- Hf2Zr4Ni3Ru3 (I4/mmm): WC theoretical band gap 0.00 eV
- spinel GeSi2N4: HSE06 hybrid DFT theoretical band gap 4.73 eV
- ferroelectric lithium tantalate (R3c): DFT (PBEsol) theoretical band gap 3.80 eV [expt.: band gap 4.7 eV]
- T2-MgAl2C2: sX-LDA theoretical band gap 2.15 eV
- BaSrPdAg (Amm2): HSE06 hybrid DFT theoretical band gap 0.00 eV
- Cd4BiTeSBr (I-4m2), on the lattice of Ca4BiTeSBr: HSE06 hybrid DFT theoretical band gap 0.00 eV
- MgZnSe2 (Pmn21): HSE06 hybrid DFT theoretical band gap 2.89 eV
- AuGeAs (R3m): HSE06 hybrid DFT theoretical band gap 1.07 eV
- CaIrZn (Imma): DFT (PBEsol) theoretical band gap 0.00 eV
- MnSc2S2Se2 (P1): M08-HX theoretical band gap 4.99 eV
- Ca2AuAs (Fm-3m), on the lattice of Ca2AuSb: DFT-LDA (remark: doubtful: the gap is so narrow that the bands may be crossed or inverted) theoretical band gap 0.12 eV
- Al2Si2O7 (C2/m): DD-r2SCANH theoretical band gap 9.29 eV
- LuAs2P (Pm): DFT (PBEsol) theoretical band gap 0.00 eV
- Sc3Y2GaN6 (P3m1), on the lattice of Sc3In2GaN6: r2SCAN+D3(BJ) theoretical band gap 2.30 eV
- ZrVW2N2 (Amm2), on the lattice of ZrTiW2N2: r2SCAN+SOC theoretical band gap 0.00 eV
- BaPdP (P63/mmc): DFT (PBEsol) theoretical band gap 0.00 eV